Mo2NiPt (space group P2/m, monoclinic), 4 + 4 superlattice | DFT-PBEsol | DOS near EF (about ±0.4 eV): 0.764 states/eV per atom
NbMo2 (space group P-3m1) | r²SCAN+SOC | DOS near EF (about ±0.4 eV): 0.524 states/eV per atom
WCr2 (space group Fd-3m) | optPBE-vdW | DOS near EF (about ±0.4 eV): 1.340 states/eV per atom
NbNiPt (space group Pmmm, orthorhombic), 1 + 1 superlattice | DFT-PBEsol | DOS near EF (about ±0.4 eV): 0.694 states/eV per atom
Fe4RbKSe4 (space group P4/nmm), 2 + 2 superlattice | SOGGA | DOS near EF (about ±0.4 eV): 0.639 states/eV per atom | spin polarization near EF: 15.92 % | maximum local spin moment: 2.737 μ_B
RuSi2 (space group P4/mmm) | DFT-HSE06 | DOS near EF (about ±0.4 eV): 0.213 states/eV per atom
BaSrFe2Co2P4 (space group C222, orthorhombic), 2 + 2 superlattice | DFT-r2SCAN | DOS near EF (about ±0.4 eV): 0.459 states/eV per atom
DyCuOSe (space group P4/nmm, tetragonal) | optPBE-vdW | DOS near EF (about ±0.4 eV): 1.420 states/eV per atom | spin polarization near EF: -89.70 % | maximum local spin moment: 4.731 μ_B
PbZnSbF (space group P4/nmm) | AM05 | DOS near EF (about ±0.4 eV): 0.176 states/eV per atom
NbNiPd (space group Pmmm), 1 + 1 superlattice | DFT-r2SCAN | DOS near EF (about ±0.4 eV): 0.676 states/eV per atom
PtZnO2 (space group R-3m) | DFT-r2SCAN | DOS near EF (about ±0.4 eV): 0.611 states/eV per atom
ZrPtNiCd (space group F-43m, cubic) | r²SCAN-L | DOS near EF (about ±0.4 eV): 0.665 states/eV per atom
Ti4WRu3 (space group P4/mmm) | OFR2 | DOS near EF (about ±0.4 eV): 0.530 states/eV per atom
PtAuAg2 (space group R-3m), 2 + 2 superlattice | DFT-r2SCAN | DOS near EF (about ±0.4 eV): 0.321 states/eV per atom
Mo2AsP (space group Pmm2, orthorhombic), 1 + 1 superlattice | DFT-PBEsol | DOS near EF (about ±0.4 eV): 0.440 states/eV per atom | modulus of rigidity (Hill average): 124.5 GPa | polycrystalline Young's modulus (Hill): 313.5 GPa | Poisson's ratio (Hill): 0.259 | longitudinal sound speed in the polycrystalline material: 6.818 km s⁻¹ | transverse wave speed cT in a polycrystalline solid: 3.888 km s⁻¹
Cd2OTe (space group I-42d, tetragonal) | TPSS | DOS near EF (about ±0.4 eV): 0.210 states/eV per atom
WC2 (space group R-3m, rhombohedral) | DFT-HSE06 | DOS near EF (about ±0.4 eV): 0.229 states/eV per atom
HfSc2Au (space group P4/mmm, tetragonal) | BEEF-vdW | DOS near EF (about ±0.4 eV): 1.149 states/eV per atom
V3Al (space group Pm-3n) | r²SCAN-L | DOS near EF (about ±0.4 eV): 1.475 states/eV per atom
Mn (space group Im-3m, cubic) | BEEF-vdW | DOS near EF (about ±0.4 eV): 2.204 states/eV per atom
TaIrRhZn (space group I-4m2, tetragonal) | AM05 | DOS near EF (about ±0.4 eV): 0.305 states/eV per atom
Y3AsTe2 (space group P-3m1, trigonal) | DFT (LDA) | DOS near EF (about ±0.4 eV): 0.491 states/eV per atom
Ni3Cu (space group C2/m) | DFT-r2SCAN | DOS near EF (about ±0.4 eV): 0.978 states/eV per atom | spin polarization near EF: -67.26 % | maximum local spin moment: 0.660 μ_B
Zn2SiGeP4 (space group Pm, monoclinic), 1 + 1 superlattice | BEEF-vdW | DOS near EF (about ±0.4 eV): 0.133 states/eV per atom